{"formula": "RhSi", "sg": "Pnma", "xc": "r2SCAN + defect scattering theory", "remark": "not checked against measurements; this defect holds the excess only above a site fraction of about 3e-08 at 400 °C; only the initial slope, as a whole at.% may add far less", "dilute-limit residual resistivity increase per at.% of excess Rh, off-stoichiometry accommodated by Rh antisites on the Si sublattice [μΩ cm]": 261}